Calculated properties

Crystal & Space group & System & Theory & Remark & net spin moment [Bohr magnetons per atom] \\
\hline
FeCo₃Ni & #160 & - & DFT (r2SCAN) & - & 1.8 \\
ZrCrN₂ & #123 & - & DFT (LDA) & - & 0.7 \\
La₂MnAlO₆ & #123 & - & DFT (r2SCAN) & doubtful & 0.4 \\
NiVN₂Br₂ & #187 & on the lattice of FeVN2Br2 & DFT-PBEsol & - & 0.4 \\
cubic perovskite KNiF₃ & #221 & - & WC & - & 0.0 \\
KNaFeF4 & I4mm & at 12 GPa & DFT-PBEsol & - & 0.0 \\
LiErSe₂ & #166 & -1.2% biaxial strain in the (0001) plane & PBE+U & - & 0.8 \\
W₂MnGa₁₂ & #8 & - & DFT-PBE & - & 0.0 \\
TiReSSe₃ & #156 & - & PBE+D3(BJ) & - & 0.0 \\
Mn & #229 & at 9 GPa & DFT-PBE & doubtful & 0.7 \\
Co3GaN & Pm-3m & - & DFT-PBEsol & - & 0.5 \\
CsRbNi₂F₈ & #129 & - & DFT (r2SCAN) & - & 0.0 \\